First-principles data

compound; theory; remark; log10 of the forward rate coefficient in s⁻¹ at 200 °C; log10 of the forward rate coefficient in s⁻¹ at 300 °C; log10 of the forward rate coefficient in s⁻¹ at 400 °C; log₁₀(k_−1/s⁻¹), reverse step, per site with θ = 1 for each reacting adsorbate, T = 300 °C
reaction cyclo[C(C(C)2)CHCHC(CH2)CHCH]* → cyclo[C(CC)CHCHC(CH2)CHCH]* + C* on Ru(0001); harmonic transition-state theory on RPBE//rev-vdW-DF2; -; 2.1; 4.1; 5.6; 3.0
elementary step C2* → 2C* on the (111) facet of Mo; harmonic transition-state theory on rev-vdW-DF2; this method missed its lab check on barriers; -8.8; -5.0; -2.3; 1.6